DFT results

| Formula | Symmetry | Theory | Share of Rashba's pattern in the valence edge's spins in HSE06 [%] |
|---|---|---|---|
| trigonal BaPbBiAsF4 | P3m1 | HSE06 with spin-orbit coupling | 100 |
| HgAlSbTe | Pmn21 | HSE06 with spin-orbit coupling | 56 |
| trigonal LiPbAt3 | P3m1 | HSE06 with spin-orbit coupling | 100 |